DFT-r2SCAN predicts that AuNiTaTi in P4mm has an absorption cross section per unit volume of a small sphere in water from 400 to 700 nm of 9.9 μm²/μm³ and an absorption cross section per unit volume of a small sphere in water from 700 to 1350 nm of 4.0 μm²/μm³.
DFT-r2SCAN gives Sc4NCl6 in Pbam an absorption cross section per unit volume of a small sphere in water from 400 to 700 nm of 24 μm²/μm³ and an absorption cross section per unit volume of a small sphere in water from 700 to 1350 nm of 12 μm²/μm³.
DFT-r2SCAN predicts that Hf3Rh in P4/mmm has an absorption cross section per unit volume of a small sphere in water from 400 to 700 nm of 17 μm²/μm³ and an absorption cross section per unit volume of a small sphere in water from 700 to 1350 nm of 5.5 μm²/μm³.
DFT-r2SCAN gives hcp Mg in P63/mmc an absorption cross section per unit volume of a small sphere in water from 400 to 700 nm of 4.1 μm²/μm³ and an absorption cross section per unit volume of a small sphere in water from 700 to 1350 nm of 0.87 μm²/μm³.
DFT-r2SCAN gives CuMgPtZn in F-43m an absorption cross section per unit volume of a small sphere in water from 400 to 700 nm of 30 μm²/μm³ and an absorption cross section per unit volume of a small sphere in water from 700 to 1350 nm of 1.2 μm²/μm³.
DFT-r2SCAN predicts that Sc6MnP2 in P-62m has an absorption cross section per unit volume of a small sphere in water from 400 to 700 nm of 18 μm²/μm³ and an absorption cross section per unit volume of a small sphere in water from 700 to 1350 nm of 5.9 μm²/μm³.
DFT-r2SCAN gives Co2CrNi in P4/mmm an absorption cross section per unit volume of a small sphere in water from 400 to 700 nm of 8.6 μm²/μm³ and an absorption cross section per unit volume of a small sphere in water from 700 to 1350 nm of 2.9 μm²/μm³.
DFT-r2SCAN gives HfZrPd3 in C2/m an absorption cross section per unit volume of a small sphere in water from 400 to 700 nm of 13 μm²/μm³ and an absorption cross section per unit volume of a small sphere in water from 700 to 1350 nm of 7.1 μm²/μm³.
DFT-r2SCAN gives Sc6Ir2Ga in Immm an absorption cross section per unit volume of a small sphere in water from 400 to 700 nm of 17 μm²/μm³ and an absorption cross section per unit volume of a small sphere in water from 700 to 1350 nm of 5.1 μm²/μm³.
DFT-r2SCAN gives CaSn5 in P6/mmm an absorption cross section per unit volume of a small sphere in water from 400 to 700 nm of 8.0 μm²/μm³ and an absorption cross section per unit volume of a small sphere in water from 700 to 1350 nm of 1.9 μm²/μm³.
DFT-r2SCAN predicts that HfCu2Au8 in C2/m has an absorption cross section per unit volume of a small sphere in water from 400 to 700 nm of 16 μm²/μm³ and an absorption cross section per unit volume of a small sphere in water from 700 to 1350 nm of 3.7 μm²/μm³.
DFT-r2SCAN gives AsPSc2 in P4/mmm an absorption cross section per unit volume of a small sphere in water from 400 to 700 nm of 13 μm²/μm³ and an absorption cross section per unit volume of a small sphere in water from 700 to 1350 nm of 3.8 μm²/μm³.
DFT-r2SCAN predicts that Mg4AgIn5 in P4/mmm has an absorption cross section per unit volume of a small sphere in water from 400 to 700 nm of 5.9 μm²/μm³ and an absorption cross section per unit volume of a small sphere in water from 700 to 1350 nm of 2.7 μm²/μm³.
DFT-r2SCAN predicts that AgGe2SiSr2 in Fmmm has an absorption cross section per unit volume of a small sphere in water from 400 to 700 nm of 11 μm²/μm³ and an absorption cross section per unit volume of a small sphere in water from 700 to 1350 nm of 5.7 μm²/μm³.
DFT-r2SCAN predicts that Lu3PtAl3Si2 in P-62m has an absorption cross section per unit volume of a small sphere in water from 400 to 700 nm of 10 μm²/μm³ and an absorption cross section per unit volume of a small sphere in water from 700 to 1350 nm of 4.5 μm²/μm³.
DFT-r2SCAN gives LaAuZnAl2 in I-4m2 an absorption cross section per unit volume of a small sphere in water from 400 to 700 nm of 18 μm²/μm³ and an absorption cross section per unit volume of a small sphere in water from 700 to 1350 nm of 7.1 μm²/μm³.
DFT-r2SCAN predicts that Au6CuNi in I4/mmm has an absorption cross section per unit volume of a small sphere in water from 400 to 700 nm of 24 μm²/μm³ and an absorption cross section per unit volume of a small sphere in water from 700 to 1350 nm of 3.3 μm²/μm³.
DFT-r2SCAN predicts that Ta6TiW2 in C2/m has an absorption cross section per unit volume of a small sphere in water from 400 to 700 nm of 15 μm²/μm³ and an absorption cross section per unit volume of a small sphere in water from 700 to 1350 nm of 4.8 μm²/μm³.
DFT-r2SCAN gives Al4Cu4La3 in I-43m an absorption cross section per unit volume of a small sphere in water from 400 to 700 nm of 17 μm²/μm³ and an absorption cross section per unit volume of a small sphere in water from 700 to 1350 nm of 5.0 μm²/μm³.
DFT-r2SCAN gives AlNiSc in Pnma an absorption cross section per unit volume of a small sphere in water from 400 to 700 nm of 17 μm²/μm³ and an absorption cross section per unit volume of a small sphere in water from 700 to 1350 nm of 4.7 μm²/μm³.
DFT-r2SCAN gives As2CaTi in R-3m an absorption cross section per unit volume of a small sphere in water from 400 to 700 nm of 14 μm²/μm³ and an absorption cross section per unit volume of a small sphere in water from 700 to 1350 nm of 5.9 μm²/μm³.
DFT-r2SCAN predicts that Pd6Pt2Zr in P42/mnm has an absorption cross section per unit volume of a small sphere in water from 400 to 700 nm of 13 μm²/μm³ and an absorption cross section per unit volume of a small sphere in water from 700 to 1350 nm of 4.5 μm²/μm³.
r2SCAN+rVV10 gives CuIn2Se4 in C2/m an absorption cross section per unit volume of a small sphere in water from 400 to 700 nm of 9.0 μm²/μm³ and an absorption cross section per unit volume of a small sphere in water from 700 to 1350 nm of 8.6 μm²/μm³.
DFT-r2SCAN predicts that Ba2Ca in R-3m has an absorption cross section per unit volume of a small sphere in water from 400 to 700 nm of 53 μm²/μm³ and an absorption cross section per unit volume of a small sphere in water from 700 to 1350 nm of 7.5 μm²/μm³.
DFT-r2SCAN predicts that Co2In3Ti3 in P-62m has an absorption cross section per unit volume of a small sphere in water from 400 to 700 nm of 13 μm²/μm³ and an absorption cross section per unit volume of a small sphere in water from 700 to 1350 nm of 3.5 μm²/μm³.
DFT-r2SCAN predicts that HfPd6Zn in P4/mmm has an absorption cross section per unit volume of a small sphere in water from 400 to 700 nm of 11 μm²/μm³ and an absorption cross section per unit volume of a small sphere in water from 700 to 1350 nm of 4.9 μm²/μm³.
DFT-r2SCAN gives CMnPtTi2 in P4/mmm an absorption cross section per unit volume of a small sphere in water from 400 to 700 nm of 12 μm²/μm³ and an absorption cross section per unit volume of a small sphere in water from 700 to 1350 nm of 6.2 μm²/μm³.
DFT-r2SCAN predicts that Au4Zr3 in I4/mmm has an absorption cross section per unit volume of a small sphere in water from 400 to 700 nm of 12 μm²/μm³ and an absorption cross section per unit volume of a small sphere in water from 700 to 1350 nm of 4.8 μm²/μm³.
DFT-r2SCAN predicts that BaCaPt2Zn2 in P-3m1 has an absorption cross section per unit volume of a small sphere in water from 400 to 700 nm of 20 μm²/μm³ and an absorption cross section per unit volume of a small sphere in water from 700 to 1350 nm of 7.4 μm²/μm³.
DFT-r2SCAN predicts that Al2Ga2Zn in Ibam has an absorption cross section per unit volume of a small sphere in water from 400 to 700 nm of 5.1 μm²/μm³ and an absorption cross section per unit volume of a small sphere in water from 700 to 1350 nm of 1.6 μm²/μm³.
DFT-r2SCAN gives pentlandite Co8FeS8 an absorption cross section per unit volume of a small sphere in water from 400 to 700 nm of 11 μm²/μm³ and an absorption cross section per unit volume of a small sphere in water from 700 to 1350 nm of 4.3 μm²/μm³.
DFT-r2SCAN predicts that GaNiSc in C2/m has an absorption cross section per unit volume of a small sphere in water from 400 to 700 nm of 18 μm²/μm³ and an absorption cross section per unit volume of a small sphere in water from 700 to 1350 nm of 6.0 μm²/μm³.